Relaxed structures from a DFT study of CH3CH2O adsorbed on Ir(111) precovered with 7.8 Cl per nm²

They can include metastable forms and reference structures, such as a clean host or a free molecule. Learned potentials proposed many of the starting structures, and made any amorphous part.

A slab (C2Cl8H5Ir96O), relaxed in rev-vdW-DF2 with the first 64 atoms held:
112
Lattice="10.9144 0 0 -5.4572 9.4522 0 0 0 30" pbc="T T F"
Ir 1.364 0.788 6
Ir 4.093 0.788 6
Ir 6.822 0.788 6
Ir 9.55 0.788 6
Ir 0 3.151 6
Ir 2.729 3.151 6
Ir 5.457 3.151 6
Ir 8.186 3.151 6
Ir -1.364 5.514 6
Ir 1.364 5.514 6
Ir 4.093 5.514 6
Ir 6.822 5.514 6
Ir -2.729 7.877 6
Ir 0 7.877 6
Ir 2.729 7.877 6
Ir 5.457 7.877 6
Ir 0 0 8.228
Ir 2.729 0 8.228
Ir 5.457 0 8.228
Ir 8.186 0 8.228
Ir -1.364 2.363 8.228
Ir 1.364 2.363 8.228
Ir 4.093 2.363 8.228
Ir 6.822 2.363 8.228
Ir -2.729 4.726 8.228
Ir 0 4.726 8.228
Ir 2.729 4.726 8.228
Ir 5.457 4.726 8.228
Ir -4.093 7.089 8.228
Ir -1.364 7.089 8.228
Ir 1.364 7.089 8.228
Ir 4.093 7.089 8.228
Ir 0 1.575 10.456
Ir 2.729 1.575 10.456
Ir 5.457 1.575 10.456
Ir 8.186 1.575 10.456
Ir -1.364 3.938 10.456
Ir 1.364 3.938 10.456
Ir 4.093 3.938 10.456
Ir 6.822 3.938 10.456
Ir -2.729 6.301 10.456
Ir 0 6.301 10.456
Ir 2.729 6.301 10.456
Ir 5.457 6.301 10.456
Ir -4.093 8.665 10.456
Ir -1.364 8.665 10.456
Ir 1.364 8.665 10.456
Ir 4.093 8.665 10.456
Ir 1.364 0.788 12.684
Ir 4.093 0.788 12.684
Ir 6.822 0.788 12.684
Ir 9.55 0.788 12.684
Ir 0 3.151 12.684
Ir 2.729 3.151 12.684
Ir 5.457 3.151 12.684
Ir 8.186 3.151 12.684
Ir -1.364 5.514 12.684
Ir 1.364 5.514 12.684
Ir 4.093 5.514 12.684
Ir 6.822 5.514 12.684
Ir -2.729 7.877 12.684
Ir 0 7.877 12.684
Ir 2.729 7.877 12.684
Ir 5.457 7.877 12.684
Ir 10.899 0.002 14.89
Ir 1.366 2.362 14.906
Ir 4.114 2.37 14.877
Ir 2.73 4.726 14.87
Ir 5.478 4.717 14.947
Ir -4.084 7.085 14.94
Ir -1.368 7.084 14.933
Ir 1.364 7.083 14.866
Ir 4.101 7.086 14.858
Ir -2.727 9.441 14.864
Ir 0.015 9.45 14.881
Ir 8.186 0.016 14.965
Ir -1.366 2.371 14.969
Ir 6.846 2.358 14.981
Ir -2.72 4.721 14.994
Ir -0.005 4.721 14.956
Ir 2.747 1.577 16.999
Ir 2.738 6.295 16.996
Ir -1.373 8.658 17.036
Ir 0.021 1.557 17.082
Ir 5.48 1.569 17.08
Ir 1.394 3.943 17.085
Ir 4.086 3.952 17.078
Ir 0.024 6.302 17.087
Ir 5.448 6.3 17.078
Ir 1.376 8.629 17.091
Ir 4.085 8.626 17.071
Ir -4.101 8.677 17.074
Ir 8.182 1.534 17.198
Ir -1.317 3.943 17.169
Ir 6.802 3.938 17.172
Ir -2.727 6.332 17.158
Cl 4.191 0.769 19.006
Cl 0.794 0.561 19.138
O 8.419 1.526 19.118
Cl 2.727 3.966 19.139
Cl 4.426 7.211 19.108
Cl 0.756 7.375 19.136
Cl 6.459 3.872 19.449
Cl -0.958 3.971 19.437
Cl -2.772 6.755 19.425
H 6.708 0.813 20.047
H 2.632 9.134 19.984
C 7.808 0.743 20.126
C 8.294 1.247 21.475
H 9.388 1.173 21.543
H 8 2.295 21.621
H 7.847 0.635 22.273

A slab (C2Cl8H5Ir96O), relaxed in rev-vdW-DF2 with the first 64 atoms held:
112
Lattice="10.9144 0 0 -5.4572 9.4522 0 0 0 30" pbc="T T F"
Ir 1.364 0.788 6
Ir 4.093 0.788 6
Ir 6.822 0.788 6
Ir 9.55 0.788 6
Ir 0 3.151 6
Ir 2.729 3.151 6
Ir 5.457 3.151 6
Ir 8.186 3.151 6
Ir -1.364 5.514 6
Ir 1.364 5.514 6
Ir 4.093 5.514 6
Ir 6.822 5.514 6
Ir -2.729 7.877 6
Ir 0 7.877 6
Ir 2.729 7.877 6
Ir 5.457 7.877 6
Ir 0 0 8.228
Ir 2.729 0 8.228
Ir 5.457 0 8.228
Ir 8.186 0 8.228
Ir -1.364 2.363 8.228
Ir 1.364 2.363 8.228
Ir 4.093 2.363 8.228
Ir 6.822 2.363 8.228
Ir -2.729 4.726 8.228
Ir 0 4.726 8.228
Ir 2.729 4.726 8.228
Ir 5.457 4.726 8.228
Ir -4.093 7.089 8.228
Ir -1.364 7.089 8.228
Ir 1.364 7.089 8.228
Ir 4.093 7.089 8.228
Ir 0 1.575 10.456
Ir 2.729 1.575 10.456
Ir 5.457 1.575 10.456
Ir 8.186 1.575 10.456
Ir -1.364 3.938 10.456
Ir 1.364 3.938 10.456
Ir 4.093 3.938 10.456
Ir 6.822 3.938 10.456
Ir -2.729 6.301 10.456
Ir 0 6.301 10.456
Ir 2.729 6.301 10.456
Ir 5.457 6.301 10.456
Ir -4.093 8.665 10.456
Ir -1.364 8.665 10.456
Ir 1.364 8.665 10.456
Ir 4.093 8.665 10.456
Ir 1.364 0.788 12.684
Ir 4.093 0.788 12.684
Ir 6.822 0.788 12.684
Ir 9.55 0.788 12.684
Ir 0 3.151 12.684
Ir 2.729 3.151 12.684
Ir 5.457 3.151 12.684
Ir 8.186 3.151 12.684
Ir -1.364 5.514 12.684
Ir 1.364 5.514 12.684
Ir 4.093 5.514 12.684
Ir 6.822 5.514 12.684
Ir -2.729 7.877 12.684
Ir 0 7.877 12.684
Ir 2.729 7.877 12.684
Ir 5.457 7.877 12.684
Ir 0.009 0.001 14.908
Ir 5.462 0.008 14.938
Ir 8.188 0.002 14.866
Ir -1.344 2.376 14.885
Ir 6.823 2.357 14.941
Ir 0.012 4.72 14.94
Ir 5.455 4.713 14.947
Ir 8.185 4.72 14.859
Ir -4.085 7.09 14.867
Ir -1.364 7.097 14.869
Ir 1.362 7.073 14.878
Ir 4.101 7.073 14.875
Ir 2.739 0.018 14.981
Ir 1.391 2.352 14.989
Ir 4.097 2.359 14.991
Ir 2.735 4.709 14.969
Ir -2.723 6.298 17
Ir 4.105 8.648 17.002
Ir 1.384 8.664 17.038
Ir -0.001 1.572 17.103
Ir 8.221 1.567 17.064
Ir 6.841 3.945 17.079
Ir -1.377 3.967 17.058
Ir -0.022 6.307 17.073
Ir 2.731 6.284 17.068
Ir 5.489 6.303 17.069
Ir -4.084 8.639 17.103
Ir -1.355 8.64 17.104
Ir 2.715 1.549 17.216
Ir 5.513 1.549 17.154
Ir 1.343 3.96 17.158
Ir 4.119 3.966 17.166
Cl 2.616 7.752 19.013
Cl 9.606 1.364 19.133
O 2.824 1.638 19.136
Cl 8.128 4.363 19.098
Cl -0.821 7.433 19.148
Cl 6.147 7.461 19.14
Cl 5.818 1.359 19.432
Cl 1.029 4.117 19.44
Cl 4.317 4.3 19.43
H 1.178 0.729 20.004
H -2.767 9.231 20.024
C 2.274 0.799 20.135
C 2.623 1.379 21.494
H 3.713 1.434 21.62
H 2.203 2.388 21.602
H 2.206 0.733 22.281

A slab (C2Cl8H5Ir96O), relaxed in rev-vdW-DF2 with the first 64 atoms held:
112
Lattice="10.9144 0 0 -5.4572 9.4522 0 0 0 30" pbc="T T F"
Ir 1.364 0.788 6
Ir 4.093 0.788 6
Ir 6.822 0.788 6
Ir 9.55 0.788 6
Ir 0 3.151 6
Ir 2.729 3.151 6
Ir 5.457 3.151 6
Ir 8.186 3.151 6
Ir -1.364 5.514 6
Ir 1.364 5.514 6
Ir 4.093 5.514 6
Ir 6.822 5.514 6
Ir -2.729 7.877 6
Ir 0 7.877 6
Ir 2.729 7.877 6
Ir 5.457 7.877 6
Ir 0 0 8.228
Ir 2.729 0 8.228
Ir 5.457 0 8.228
Ir 8.186 0 8.228
Ir -1.364 2.363 8.228
Ir 1.364 2.363 8.228
Ir 4.093 2.363 8.228
Ir 6.822 2.363 8.228
Ir -2.729 4.726 8.228
Ir 0 4.726 8.228
Ir 2.729 4.726 8.228
Ir 5.457 4.726 8.228
Ir -4.093 7.089 8.228
Ir -1.364 7.089 8.228
Ir 1.364 7.089 8.228
Ir 4.093 7.089 8.228
Ir 0 1.575 10.456
Ir 2.729 1.575 10.456
Ir 5.457 1.575 10.456
Ir 8.186 1.575 10.456
Ir -1.364 3.938 10.456
Ir 1.364 3.938 10.456
Ir 4.093 3.938 10.456
Ir 6.822 3.938 10.456
Ir -2.729 6.301 10.456
Ir 0 6.301 10.456
Ir 2.729 6.301 10.456
Ir 5.457 6.301 10.456
Ir -4.093 8.665 10.456
Ir -1.364 8.665 10.456
Ir 1.364 8.665 10.456
Ir 4.093 8.665 10.456
Ir 1.364 0.788 12.684
Ir 4.093 0.788 12.684
Ir 6.822 0.788 12.684
Ir 9.55 0.788 12.684
Ir 0 3.151 12.684
Ir 2.729 3.151 12.684
Ir 5.457 3.151 12.684
Ir 8.186 3.151 12.684
Ir -1.364 5.514 12.684
Ir 1.364 5.514 12.684
Ir 4.093 5.514 12.684
Ir 6.822 5.514 12.684
Ir -2.729 7.877 12.684
Ir 0 7.877 12.684
Ir 2.729 7.877 12.684
Ir 5.457 7.877 12.684
Ir 10.899 0.002 14.89
Ir 1.366 2.362 14.906
Ir 4.114 2.37 14.877
Ir 2.73 4.726 14.87
Ir 5.477 4.717 14.948
Ir -4.084 7.085 14.94
Ir -1.368 7.084 14.933
Ir 1.364 7.083 14.866
Ir 4.101 7.086 14.858
Ir -2.727 9.441 14.865
Ir 0.015 9.449 14.882
Ir 8.186 0.015 14.965
Ir -1.366 2.37 14.968
Ir 6.846 2.358 14.981
Ir -2.72 4.721 14.994
Ir -0.005 4.721 14.956
Ir 2.747 1.576 16.999
Ir 2.738 6.295 16.996
Ir -1.373 8.658 17.037
Ir 0.021 1.557 17.082
Ir 5.48 1.569 17.08
Ir 1.394 3.943 17.085
Ir 4.086 3.951 17.078
Ir 0.024 6.302 17.087
Ir 5.448 6.3 17.078
Ir 1.376 8.629 17.091
Ir 4.085 8.626 17.07
Ir -4.101 8.677 17.074
Ir 8.182 1.534 17.198
Ir -1.317 3.942 17.169
Ir 6.802 3.937 17.172
Ir -2.727 6.332 17.158
Cl 4.191 0.769 19.006
Cl 0.794 0.56 19.139
O 8.417 1.526 19.117
Cl 2.726 3.965 19.139
Cl 4.419 7.211 19.107
Cl 0.754 7.375 19.137
Cl 6.458 3.87 19.449
Cl -0.96 3.97 19.437
Cl -2.775 6.754 19.425
H 6.705 0.813 20.046
H 2.631 9.135 19.985
C 7.805 0.744 20.125
H 9.382 1.178 21.545
C 8.288 1.251 21.474
H 7.995 2.3 21.617
H 7.84 0.641 22.273

A slab (C2Cl8H5Ir96O), relaxed in rev-vdW-DF2 with the first 64 atoms held:
112
Lattice="10.9144 0 0 -5.4572 9.4522 0 0 0 30" pbc="T T F"
Ir 1.364 0.788 6
Ir 4.093 0.788 6
Ir 6.822 0.788 6
Ir 9.55 0.788 6
Ir 0 3.151 6
Ir 2.729 3.151 6
Ir 5.457 3.151 6
Ir 8.186 3.151 6
Ir -1.364 5.514 6
Ir 1.364 5.514 6
Ir 4.093 5.514 6
Ir 6.822 5.514 6
Ir -2.729 7.877 6
Ir 0 7.877 6
Ir 2.729 7.877 6
Ir 5.457 7.877 6
Ir 0 0 8.228
Ir 2.729 0 8.228
Ir 5.457 0 8.228
Ir 8.186 0 8.228
Ir -1.364 2.363 8.228
Ir 1.364 2.363 8.228
Ir 4.093 2.363 8.228
Ir 6.822 2.363 8.228
Ir -2.729 4.726 8.228
Ir 0 4.726 8.228
Ir 2.729 4.726 8.228
Ir 5.457 4.726 8.228
Ir -4.093 7.089 8.228
Ir -1.364 7.089 8.228
Ir 1.364 7.089 8.228
Ir 4.093 7.089 8.228
Ir 0 1.575 10.456
Ir 2.729 1.575 10.456
Ir 5.457 1.575 10.456
Ir 8.186 1.575 10.456
Ir -1.364 3.938 10.456
Ir 1.364 3.938 10.456
Ir 4.093 3.938 10.456
Ir 6.822 3.938 10.456
Ir -2.729 6.301 10.456
Ir 0 6.301 10.456
Ir 2.729 6.301 10.456
Ir 5.457 6.301 10.456
Ir -4.093 8.665 10.456
Ir -1.364 8.665 10.456
Ir 1.364 8.665 10.456
Ir 4.093 8.665 10.456
Ir 1.364 0.788 12.684
Ir 4.093 0.788 12.684
Ir 6.822 0.788 12.684
Ir 9.55 0.788 12.684
Ir 0 3.151 12.684
Ir 2.729 3.151 12.684
Ir 5.457 3.151 12.684
Ir 8.186 3.151 12.684
Ir -1.364 5.514 12.684
Ir 1.364 5.514 12.684
Ir 4.093 5.514 12.684
Ir 6.822 5.514 12.684
Ir -2.729 7.877 12.684
Ir 0 7.877 12.684
Ir 2.729 7.877 12.684
Ir 5.457 7.877 12.684
Ir 9.557 2.34 14.932
Ir 1.372 2.387 14.905
Ir 6.822 2.366 14.871
Ir -2.719 4.734 14.886
Ir 5.463 4.713 14.942
Ir -4.09 7.104 14.895
Ir 1.373 7.089 14.897
Ir -2.717 9.447 14.889
Ir -0.007 9.441 14.893
Ir 2.739 9.44 14.891
Ir 5.457 9.442 14.887
Ir 4.097 2.352 14.95
Ir 0.007 4.711 14.959
Ir 2.737 4.712 14.957
Ir -1.357 7.071 14.955
Ir 4.095 7.065 14.953
Ir 8.215 1.544 17.041
Ir 1.368 8.646 17.027
Ir -4.09 8.655 17.026
Ir -0.021 1.573 17.066
Ir 2.767 1.569 17.065
Ir 5.449 1.573 17.068
Ir -1.375 3.938 17.107
Ir 6.849 3.923 17.066
Ir -2.737 6.319 17.084
Ir 0.013 6.297 17.115
Ir 2.734 6.298 17.101
Ir 5.471 6.298 17.094
Ir 1.342 3.889 17.169
Ir 4.131 3.919 17.153
Ir -1.352 8.64 17.15
Ir 4.101 8.643 17.155
Cl 1.397 0.839 18.955
Cl 6.782 0.838 18.972
O 1.445 3.833 19.113
Cl 8.214 3.755 19.132
Cl 6.758 6.576 19.117
Cl 1.403 6.651 19.102
Cl 4.348 3.818 19.445
Cl -1.371 8.572 19.477
Cl 4.1 8.643 19.482
H -0.203 2.839 19.9
H -0.237 4.618 20.032
C 0.422 3.732 20.089
H 1.736 2.761 21.515
C 1.087 3.646 21.453
H 1.699 4.54 21.64
H 0.314 3.574 22.233

A slab (C2Cl8H5Ir96O), relaxed in rev-vdW-DF2 with the first 64 atoms held:
112
Lattice="10.9144 0 0 -5.4572 9.4522 0 0 0 30" pbc="T T F"
Ir 1.364 0.788 6
Ir 4.093 0.788 6
Ir 6.822 0.788 6
Ir 9.55 0.788 6
Ir 0 3.151 6
Ir 2.729 3.151 6
Ir 5.457 3.151 6
Ir 8.186 3.151 6
Ir -1.364 5.514 6
Ir 1.364 5.514 6
Ir 4.093 5.514 6
Ir 6.822 5.514 6
Ir -2.729 7.877 6
Ir 0 7.877 6
Ir 2.729 7.877 6
Ir 5.457 7.877 6
Ir 0 0 8.228
Ir 2.729 0 8.228
Ir 5.457 0 8.228
Ir 8.186 0 8.228
Ir -1.364 2.363 8.228
Ir 1.364 2.363 8.228
Ir 4.093 2.363 8.228
Ir 6.822 2.363 8.228
Ir -2.729 4.726 8.228
Ir 0 4.726 8.228
Ir 2.729 4.726 8.228
Ir 5.457 4.726 8.228
Ir -4.093 7.089 8.228
Ir -1.364 7.089 8.228
Ir 1.364 7.089 8.228
Ir 4.093 7.089 8.228
Ir 0 1.575 10.456
Ir 2.729 1.575 10.456
Ir 5.457 1.575 10.456
Ir 8.186 1.575 10.456
Ir -1.364 3.938 10.456
Ir 1.364 3.938 10.456
Ir 4.093 3.938 10.456
Ir 6.822 3.938 10.456
Ir -2.729 6.301 10.456
Ir 0 6.301 10.456
Ir 2.729 6.301 10.456
Ir 5.457 6.301 10.456
Ir -4.093 8.665 10.456
Ir -1.364 8.665 10.456
Ir 1.364 8.665 10.456
Ir 4.093 8.665 10.456
Ir 1.364 0.788 12.684
Ir 4.093 0.788 12.684
Ir 6.822 0.788 12.684
Ir 9.55 0.788 12.684
Ir 0 3.151 12.684
Ir 2.729 3.151 12.684
Ir 5.457 3.151 12.684
Ir 8.186 3.151 12.684
Ir -1.364 5.514 12.684
Ir 1.364 5.514 12.684
Ir 4.093 5.514 12.684
Ir 6.822 5.514 12.684
Ir -2.729 7.877 12.684
Ir 0 7.877 12.684
Ir 2.729 7.877 12.684
Ir 5.457 7.877 12.684
Ir 4.091 2.343 14.946
Ir 6.826 2.345 14.867
Ir 9.559 2.341 14.942
Ir 1.371 2.376 14.897
Ir -2.722 4.714 14.913
Ir -0.01 4.718 14.888
Ir 2.749 4.721 14.888
Ir 5.461 4.713 14.91
Ir -4.09 7.089 14.867
Ir 1.37 7.094 14.905
Ir -2.71 9.45 14.898
Ir 5.45 9.445 14.896
Ir -1.368 7.065 14.959
Ir 4.102 7.071 14.963
Ir 0.001 9.427 14.952
Ir 2.734 9.426 14.951
Ir 1.374 3.931 17.031
Ir 6.83 3.88 17.028
Ir -4.085 8.648 17.017
Ir 0.024 1.576 17.078
Ir 2.729 1.581 17.09
Ir 5.457 1.558 17.083
Ir 8.2 1.554 17.076
Ir -1.36 3.92 17.143
Ir 4.111 3.926 17.14
Ir -2.745 6.304 17.113
Ir -0.027 6.29 17.068
Ir 2.773 6.293 17.074
Ir 5.498 6.298 17.105
Ir -1.384 8.644 17.13
Ir 4.129 8.649 17.14
Ir 1.365 8.643 17.172
O 6.788 5.905 18.731
Cl 1.37 5.5 18.941
Cl 6.828 2.267 19.003
Cl 1.389 1.516 19.107
Cl -1.728 8.562 19.417
Cl 4.365 8.726 19.43
Cl -1.291 3.795 19.452
Cl 4.12 3.934 19.468
Cl 1.337 8.605 19.467
H -4.131 7.569 19.987
C 6.604 6.485 20.051
H 5.543 6.315 20.291
H -2.347 6.003 20.829
H 7.324 4.754 21.137
C 7.511 5.834 21.068
H -3.616 6.29 22.048

A slab (Cl8Ir96), relaxed in rev-vdW-DF2 with the first 64 atoms held:
104
Lattice="10.9144 0 0 -5.4572 9.4522 0 0 0 30" pbc="T T F"
Ir 1.364 0.788 6
Ir 4.093 0.788 6
Ir 6.822 0.788 6
Ir 9.55 0.788 6
Ir 0 3.151 6
Ir 2.729 3.151 6
Ir 5.457 3.151 6
Ir 8.186 3.151 6
Ir -1.364 5.514 6
Ir 1.364 5.514 6
Ir 4.093 5.514 6
Ir 6.822 5.514 6
Ir -2.729 7.877 6
Ir 0 7.877 6
Ir 2.729 7.877 6
Ir 5.457 7.877 6
Ir 0 0 8.228
Ir 2.729 0 8.228
Ir 5.457 0 8.228
Ir 8.186 0 8.228
Ir -1.364 2.363 8.228
Ir 1.364 2.363 8.228
Ir 4.093 2.363 8.228
Ir 6.822 2.363 8.228
Ir -2.729 4.726 8.228
Ir 0 4.726 8.228
Ir 2.729 4.726 8.228
Ir 5.457 4.726 8.228
Ir -4.093 7.089 8.228
Ir -1.364 7.089 8.228
Ir 1.364 7.089 8.228
Ir 4.093 7.089 8.228
Ir 0 1.575 10.456
Ir 2.729 1.575 10.456
Ir 5.457 1.575 10.456
Ir 8.186 1.575 10.456
Ir -1.364 3.938 10.456
Ir 1.364 3.938 10.456
Ir 4.093 3.938 10.456
Ir 6.822 3.938 10.456
Ir -2.729 6.301 10.456
Ir 0 6.301 10.456
Ir 2.729 6.301 10.456
Ir 5.457 6.301 10.456
Ir -4.093 8.665 10.456
Ir -1.364 8.665 10.456
Ir 1.364 8.665 10.456
Ir 4.093 8.665 10.456
Ir 1.364 0.788 12.684
Ir 4.093 0.788 12.684
Ir 6.822 0.788 12.684
Ir 9.55 0.788 12.684
Ir 0 3.151 12.684
Ir 2.729 3.151 12.684
Ir 5.457 3.151 12.684
Ir 8.186 3.151 12.684
Ir -1.364 5.514 12.684
Ir 1.364 5.514 12.684
Ir 4.093 5.514 12.684
Ir 6.822 5.514 12.684
Ir -2.729 7.877 12.684
Ir 0 7.877 12.684
Ir 2.729 7.877 12.684
Ir 5.457 7.877 12.684
Ir 0.013 0 14.882
Ir 5.463 0 14.944
Ir -1.358 2.374 14.88
Ir 1.365 2.37 14.939
Ir 6.82 2.352 14.944
Ir 0.005 4.718 14.949
Ir 8.183 4.723 14.877
Ir -1.359 7.089 14.859
Ir 1.36 7.067 14.891
Ir 4.096 7.082 14.911
Ir 6.825 7.081 14.873
Ir -2.719 9.449 14.934
Ir 2.725 9.451 14.873
Ir 4.112 2.375 14.954
Ir 2.738 4.716 14.973
Ir 5.458 4.722 14.963
Ir 8.191 1.557 17.045
Ir -2.718 6.304 17.009
Ir 4.11 8.661 17.007
Ir 0.042 1.577 17.077
Ir 2.731 1.558 17.081
Ir 6.844 3.943 17.098
Ir -1.376 3.952 17.084
Ir -0.028 6.299 17.066
Ir 2.721 6.299 17.098
Ir 5.491 6.313 17.093
Ir 1.382 8.64 17.075
Ir -4.064 8.663 17.103
Ir -1.374 8.665 17.094
Ir 5.473 1.548 17.162
Ir 1.356 3.921 17.16
Ir 4.111 3.947 17.176
Cl 9.584 0.906 18.998
Cl 8.161 4.042 19.14
Cl -1.108 7.272 19.091
Cl 2.237 7.517 19.13
Cl 6.168 7.504 19.146
Cl 5.615 1.293 19.449
Cl 1.065 3.848 19.45
Cl 4.309 4.287 19.441
